{"formula": "Zr2CoPtCu2Ga2", "sg": "#115", "xc": "HISS", "density of states within about 0.2 eV of the Fermi energy [states/eV per atom]": 0.306}
{"formula": "VZnCd2Pb3", "sg": "C2/m", "xc": "DFT (r2SCAN)", "remark": "not the ground state", "density of states within about 0.2 eV of the Fermi energy [states/eV per atom]": 0.605, "spin polarisation near the Fermi level [%]": 24.26, "highest spin magnetic moment among all atomic sites [μ_B]": 2.885}
{"formula": "ordered Al0.5Ga0.5", "sg": "#166", "xc": "LAK", "density of states within about 0.2 eV of the Fermi energy [states/eV per atom]": 0.360, "average Fermi velocity [10⁵ m/s]": 15.28}
{"formula": "TaAu3", "sg": "Pmmn", "case": "on the lattice of ZrAu3", "xc": "DFT (PBEsol)", "density of states within about 0.2 eV of the Fermi energy [states/eV per atom]": 0.366, "Hill shear modulus [GPa]": 53.80, "Hill Young's modulus E_H [GPa]": 144.6, "Poisson's ratio from the Hill-averaged bulk and shear moduli": 0.344, "longitudinal sound speed in the polycrystalline material [km/s]": 3.544, "polycrystalline transverse sound velocity [km/s]": 1.728}